VW₃ (Cmmm, orthorhombic) was studied in r²SCAN+rVV10, where its volume per atom equals 15 Å³ per atom. Al₂InP₂As (I4̄m2, tetragonal) was studied in HSEsol, where its calculated electronic band gap equals 2.1 eV. Within hybrid DFT (HSE06), Al₃InSb₂P₂ (P3m1, trigonal) (uniaxially strained by +0.5% along [11̄00]) is found to have a calculated smallest direct gap of 0.784 eV, a total energy per atom referenced to zero strain of 0.196 meV atom⁻¹ and a uniaxial normal stress (compression negative) of 0.482 GPa. Within optB88-vdW, BaSrSTe (R3m) is found to have a direction-averaged hole mass m_h (harmonic mean) of 0.457 mₑ.